The reaction ZnEt2 → ZnEt* + Et* (dissociative adsorption) on bare monoclinic HfO2(-111) (1.31 nm² cell) was studied in r²SCAN+rVV10 (remark: so low a frequency is only rough), where its lower bound on the imaginary barrier frequency ω‡ equals 93 1/cm.

The etch step *Ga + *AsH2 + HBr(g) → *Ga-Br + AsH3(g) (HBr turning AsH2 into AsH3, with its Br going to Ga; once the site has reacted with 2 HBr) on bare (110) surface of In0.5Ga0.5As (1.46 nm² surface cell) was studied in r²SCAN+rVV10 (remark: the alloy is an ordered stand-in; so low a frequency is only rough), where its TS imag. freq. (lower limit) equals 196 1/cm.